LiRuF6 (space group P312)
functional: DFT (PBEsol)
remark: without LO-TO splitting
highest zone-center phonon frequency: 641 cm⁻¹

TiRhCu (space group I4mm)
functional: hybrid DFT (HSE06)
remark: doubtful: it includes the strain energy of another functional's geometry
formation energy: -0.61 eV per atom

F₆GeHg (space group R3̄)
functional: DFT (PBEsol)
lowest optical phonon at the zone centre (negative if imaginary): 97.39 cm⁻¹
mean electronic relative permittivity: 2.671
long-wavelength refractive index (mean over directions): 1.634

PCl3 (space group P63)
functional: DFT (LDA)
remark: doubtful
mean electron effective mass: 1.58 electron masses

ScPd₂Sb (scandium palladium antimonide) (space group I4/mmm)
functional: r2SCAN+SOC
volume: 17.7 Å³ per atom

In2PbBr2I2 (space group C2/m)
functional: hybrid DFT (HSE06)
mean distance from In to its 8 nearest neighbours: 3.589 Å

intermetallic Ca₂Pd₃In (space group R3̄m)
functional: MACE-MPA-0 (machine-learned potential)
elastic constant C44: 23.27 GPa
Poisson's ratio (Hill average): 0.305
longitudinal speed of sound in a polycrystal: 4.064 km/s
transverse speed of sound in a polycrystal: 2.151 km/s
elastic Debye temperature: 260.1 K

intermetallic Hf₂ZrGa₃ (space group Cmmm), biaxially strained by +2.25% in the (001) plane
functional: DFT (LDA)
density of states within about 0.2 eV of the Fermi level: 0.728 states/eV per atom